Formula; Symmetry; Case; Theory; Result
ZnPd₆La₂; P3̄m1; (101̄1)-oriented surface, slab thickness = 7.6 Å; r²SCAN+SOC; density of states within about 0.2 eV of the Fermi level 0.293 states/eV per atom
MoW₂Ta₃; Cmmm; -; TASK; density of states within about 0.4 eV of the Fermi level 0.713 states/eV per atom